Y<sub>2</sub>Ru<sub>3</sub>Au (R-3m)
functional: HSE06
remark: doubtful: it includes the strain energy of another functional's geometry
E<sub>f</sub>: -0.41 eV atom⁻¹

NiGeO<sub>3</sub> (R-3)
functional: HSE06
E<sub>f</sub>: -1.68 eV atom⁻¹

strontium nickel niobate (P-3m1)
functional: r2SCAN
E<sub>f</sub>: -3.01 eV atom⁻¹

W<sub>5</sub>Rh (P4/mmm)
functional: r2SCAN
E<sub>f</sub>: 0.16 eV atom⁻¹

SrCa<sub>3</sub>S<sub>4</sub> (Cmmm)
functional: HSE06
E<sub>f</sub>: -2.29 eV atom⁻¹

LaBiTe (P4/nmm)
functional: PET-OMat-S (machine-learned potential)
E<sub>f</sub>: -1.22 eV atom⁻¹

Fr<sub>3</sub>CuAg<sub>2</sub>P<sub>2</sub> (C2/m)
functional: r2SCAN+D4+SOC
remark: doubtful: it includes the strain energy of another functional's geometry
E<sub>f</sub>: -0.33 eV atom⁻¹

KMnAs (P4/nmm)
functional: LDA
remark: not the ground state; doubtful: it includes the strain energy of another functional's geometry
E<sub>f</sub>: -0.24 eV atom⁻¹

PdPt<sub>2</sub>Sb<sub>2</sub> (R-3m)
functional: WC
remark: doubtful: it includes the strain energy of another functional's geometry
E<sub>f</sub>: -0.29 eV atom⁻¹

SrNiGe<sub>3</sub> (I4mm)
functional: r2SCAN-L
remark: doubtful: it includes the strain energy of another functional's geometry
E<sub>f</sub>: -0.43 eV atom⁻¹

Pb<sub>2</sub>SeTe (Pmn2<sub>1</sub>)
functional: HSE06
remark: doubtful: it includes the strain energy of another functional's geometry
E<sub>f</sub>: -0.52 eV atom⁻¹

Hf2ZrSiO8 (Cmm2)
functional: PBEsol
E<sub>f</sub>: -3.29 eV atom⁻¹

Mn<sub>5</sub>S<sub>6</sub> (P-31c)
functional: PBEsol
remark: not the ground state
E<sub>f</sub>: -0.59 eV atom⁻¹

LiNaTa<sub>2</sub>O<sub>6</sub> (Amm2)
functional: MACE-MPA-0 (machine-learned potential)
E<sub>f</sub>: -2.79 eV atom⁻¹

Y<sub>4</sub>Co<sub>3</sub>Pt (P4/mmm)
functional: HSE06
remark: doubtful: it includes the strain energy of another functional's geometry
E<sub>f</sub>: -0.60 eV atom⁻¹

In<sub>5</sub>C<sub>3</sub>N (P6<sub>3</sub>mc)
functional: LDA
remark: doubtful: it includes the strain energy of another functional's geometry
E<sub>f</sub>: 0.76 eV atom⁻¹